Calculated properties

Crystal  Space group  observed  Theory  Result
LiGeBr3  P1  -  r²SCAN  theoretical density 3.59 g cm⁻³; energy relative to competing phases 33 meV per atom; cohesive energy 2.91 eV per atom
MgPtAl₂  Cmcm, orthorhombic  -  r²SCAN  theoretical density 6.61 g cm⁻³; energy relative to competing phases -8 meV per atom; cohesive energy 4.41 eV per atom; total density of states (TDOS) at EF 0.32 per eV per atom
Pb₂SnF₆  P2₁/c, monoclinic  -  r²SCAN+rVV10  theoretical density 7.24 g cm⁻³; energy relative to competing phases 6 meV per atom; cohesive energy 4.22 eV per atom
Li₂SrSiS₄  I4̄2m, tetragonal  density = 2.661 g/cm³ (tetragonal, X-ray density)  r²SCAN  theoretical density 2.61 g cm⁻³; energy relative to competing phases -25 meV per atom; cohesive energy 4.26 eV per atom